| compound | case | functional | Si–H(leaving group) Wiberg bond index | central Si atomic charge (IAO) [e] | intrinsic atomic orbital (IAO) charge of the departing hydrogen [e] |
|---|---|---|---|---|---|
| the second transition state in the aqueous cleavage of the Si-H bond of SiH2(SiH3)-H (a cluster model of silicon) by F⁻ with NH4⁺ | 3 further explicit waters, etchant at 1 mol/L, its parts already together, associative path; at this point: Si-H breaks and H transfer | ωB97M-V/SMD//B3LYP-D4 | 0.26 | 0.77 | -0.23 |